Compound & Case & Functional & Remark & Result \\
\hline
the gas-phase dissociation AsH(NMe2) → AsH + NMe2 & - & B2GP-PLYP-D3(BJ)//ωB97X-D3(BJ) & not checked against measurements & bond dissociation energy at 0 K 2.38 eV \\
germanium vacancy close to the interface between SiO2 and Si0.75Ge0.25(001) strained to the Si lattice constant & 7.7 Å from interface 1 on the Si0.75Ge0.25 side, at a site with 1 Ge and 3 Si nearest neighbours & HSE06 & one site in one model; shallow levels aren't counted & stable charge with the Fermi level at the VBM of Si0.75Ge0.25 0.00 e; stable charge with the Fermi level at the CBM of Si0.75Ge0.25 -2 e \\
H/Si(100)-(2×1) (1 ML, one H per dimer atom) & surface Si atom (bonded to 3 Si, and to N of the adsorbate; 1.2 Å below the adsorbate-free surface's top heavy atom) beside reacted NF3 (split into FN (on Si) and 2 × F (on Si)), adsorbed at an areal density of 0.85/nm² & r2SCAN ΔSCF on r2SCAN+rVV10 geometries & other products may be lower & core-level Si 2p3/2 binding energy (from the vacuum level of the adsorbate-free surface, calibrated to one measured line) 104.58 eV; core-level Si 2p3/2 binding-energy shift (relative to the substrate's own line) 0.73 eV; initial-state part of the Si 2p3/2 shift (relative to the substrate's own line) 0.46 eV; final-state (screening) part of the Si 2p3/2 shift (relative to the substrate's own line) 0.27 eV \\
uncovered (0001) face of cobalt & surface Co atom (bonded to 9 Co, and to S of the adsorbate; 0.1 Å above the adsorbate-free surface's top heavy atom; one of 2 alike) beside reacted BuSH (split into C4H9S (on Co) and H (on Co)), adsorbed at an areal density of 1.19/nm² & PBEsol ΔSCF on r2SCAN+rVV10 geometries & its lab check passed, but had no case like this; other products may be lower; about the mean of a spin-split line & core-level Co 2p3/2 binding-energy shift (relative to the substrate's own line) -0.18 eV \\